DFT results

formula, space group, functional, result
Bi2OS2, "P4/nmm, tetragonal", HSE06 with spin-orbit coupling, excess of the least direct gap over the band gap by HSE06 with spin-orbit coupling 0.00 eV; narrowing of HSE06's band gap by spin-orbit coupling 0.62 eV
Pt2In2Te5, "P-3, trigonal", r2SCAN+rVV10, energy of formation -0.41 eV/atom